Compound	Symmetry	Functional	Remark	m_e* [m_0]
rhombohedral barium zirconium sulfide	R-3c	vdW-DF-C09	-	0.30
tetragonal calcium mercury zinc selenide (CaHg2Zn2Se5)	I-4m2	GGA-PBEsol	-	0.07
rhombohedral Al1 B4 N5	R3m	MGGAC	-	0.50
tetragonal Li2 S4 Si1 Sr1	I-42m	GGA-PBEsol	-	0.44
HfPt2Se5Te	Cm	rVV10	doubtful: the gap is so narrow that the bands may be inverted	0.51
monoclinic Ge2 Hg2 P3 Sb1	C2	HISS+SOC	-	0.06
trigonal strontium calcium arsenide (SrCa2As2)	P-3m1	EV93	-	0.73
Sr3Sc2Au2O5Se2	I4/mmm	DFT-LDA	-	0.25
Li2ZnSiSe2S2	C2	GGA-PBEsol	-	0.52
tetragonal sodium barium phosphide (NaBaP)	P4/nmm	vdW-DF3-opt2	-	0.29
orthorhombic As1 In3 P2	C222	GGA-PBEsol	doubtful: the gap is so narrow that the bands may be inverted	0.02
tetragonal lithium calcium nitride (Li4CaN2)	I41/amd	GGA-PBEsol	-	0.30